{"formula": "Ba4Pt2Zn3", "sg": "C2/m, #12", "xc": "r2SCAN meta-GGA", "shortest Pt–Zn distance [Å]": 2.58, "shortest Ba–Pt distance [Å]": 3.17}
{"formula": "Nb3Rh2Au", "sg": "P4/mmm, #123", "xc": "r2SCAN meta-GGA", "electric field gradient Vzz at Au [×10²¹ V/m²]": -19.6, "η of the EFG at Au": 0.00, "Au quadrupolar coupling constant CQ (absolute value) [MHz]": 259, "position of the highest-frequency peak in the gold NQR spectrum [MHz]": 129}
{"formula": "C19H16F4O", "sg": "P-1, #2", "xc": "r2SCAN+rVV10 shifted to the HSE06 gap", "Abbe number": 10}
{"formula": "NaFeAs", "sg": "P4/nmm, #129", "xc": "HSE06 hybrid DFT", "theoretical energy band gap [eV]": 1.41}
{"formula": "CaYAuGa", "sg": "P4mm, #99", "xc": "r2SCAN meta-GGA", "electric field gradient Vzz at Au [×10²¹ V/m²]": -3.38, "η of the EFG at Au": 0.00, "Au quadrupolar coupling constant CQ (absolute value) [MHz]": 44.7, "position of the highest-frequency peak in the gold NQR spectrum [MHz]": 22.3}
{"formula": "NaBiGeS3", "sg": "P21/m, #11", "xc": "r2SCAN shifted to the HSE06 gap + SOC", "direct absorption onset at α = 10 μm⁻¹ [eV]": 2.10}
{"formula": "NbPd9Au2", "sg": "P4/mmm", "xc": "r2SCAN meta-GGA", "electric field gradient Vzz at Au [×10²¹ V/m²]": 2.54, "η of the EFG at Au": 0.00}
{"formula": "bixbyite In2O3", "sg": "Ia-3", "case": "H on O's site, in the growth that favours it most", "xc": "r2SCAN with HSE06 band edges", "remark": "further charges may be stable", "midgap formation energy [eV]": -0.13}
{"formula": "KOsCl6", "sg": "R-3, #148", "xc": "r2SCAN+rVV10", "electric field gradient Vzz at Os [×10²¹ V/m²]": 1.26, "η of the EFG at Os": 0.00}
{"formula": "Ti2Co3Zn", "sg": "P4/mmm, #123", "xc": "r2SCAN + SOC", "MAE density [MJ/m³]": -0.20, "anisotropy energy E_ani [meV per magnetic atom]": -0.031}
{"formula": "Y2Mg2Fe", "sg": "I4/mmm, #139", "xc": "r2SCAN meta-GGA", "paramagnetic Curie temperature θp [K]": 717, "largest spin-wave velocity [km/s]": 20, "spin-wave velocity along the slowest direction [km/s]": 14}
{"formula": "KVO2(SeO4)·3H2O", "sg": "P21, #4", "xc": "r2SCAN meta-GGA", "rms vibrational amplitude of H in the a direction at 298 K [Å]": 0.183, "u_rms(H) along b at 298 K [Å]": 0.195, "root-mean-square displacement of hydrogen along the c axis at 298 K [Å]": 0.189, "rms vibrational amplitude of Se in the a direction at 298 K [Å]": 0.083, "u_rms(Se) along b at 298 K [Å]": 0.106, "root-mean-square displacement of selenium along the c axis at 298 K [Å]": 0.108}
{"formula": "Hg3Se2F2", "sg": "I213, #199", "xc": "r2SCAN meta-GGA", "electric field gradient Vzz at Hg [×10²¹ V/m²]": -50.6, "η of the EFG at Hg": 0.30, "Hg quadrupolar coupling constant CQ (absolute value) [MHz]": 473, "position of the highest-frequency peak in the mercury NQR spectrum [MHz]": 240}
{"formula": "monoclinic Sc2O3", "case": "interstitial scandium, Δμ at the growth limit of lowest defect ΔHf", "xc": "r2SCAN with HSE06 band edges", "midgap formation energy [eV]": -1.36}
{"formula": "Cr2RhIr", "sg": "Cmmm, #65", "xc": "r2SCAN meta-GGA", "E above hull [meV atom⁻¹]": 9}
{"formula": "Ni2CoGa", "sg": "I4/mmm", "xc": "r2SCAN + SOC", "MAE density [MJ/m³]": -0.44, "anisotropy energy E_ani [meV per magnetic atom]": -0.12}
{"formula": "BaAl2P2", "sg": "P21/c, #14", "xc": "HSE06 + SOC", "thermoelectric power of the undoped crystal along its lowest-resistivity direction at 900 K [μV/K]": 42}
{"formula": "Zr3Ru2Pt", "sg": "P4/mmm, #123", "xc": "r2SCAN meta-GGA", "electric field gradient Vzz at Pt [×10²¹ V/m²]": -2.72, "η of the EFG at Pt": 0.00}
{"formula": "CuPtTe4", "sg": "P2/m", "xc": "r2SCAN+rVV10", "electric field gradient Vzz at Pt [×10²¹ V/m²]": 6.56, "η of the EFG at Pt": 0.01}
{"formula": "SbSiSe3", "sg": "R-3, #148", "xc": "r2SCAN+rVV10 and r2SCAN", "polaron-renormalised hole mass [m₀]": 0.84}
{"formula": "SrGaH5", "sg": "Pnma, #62", "case": "T = 300 K", "xc": "r2SCAN meta-GGA", "percent of heat-carrying phonon scattering due to four-phonon processes": 16, "percentage of lattice thermal conductivity from wave-like tunnelling": 11}
{"formula": "Ca2LaIr2", "sg": "Immm", "xc": "r2SCAN meta-GGA", "electric field gradient Vzz at La [×10²¹ V/m²]": -6.75, "η of the EFG at La": 0.64}
{"formula": "Co7Ni9", "sg": "Pm-3m, #221", "xc": "r2SCAN meta-GGA", "remark": "metallic, and in good metals electrons carry most of the heat", "longitudinal wave speed cL [km/s]": 5.61, "transverse sound velocity [km/s]": 2.68, "Debye sound velocity vD [km/s]": 3.01, "Debye temperature [K]": 404, "κ_min [W/(m·K)]": 1.2}
{"formula": "C40H16Br2N8O2", "sg": "C2, #5", "xc": "r2SCAN+rVV10 shifted to the HSE06 gap", "direct absorption onset at α = 10 μm⁻¹ [eV]": 2.74, "direct contribution to the absorption coefficient at 589 nm [per μm]": 4.3}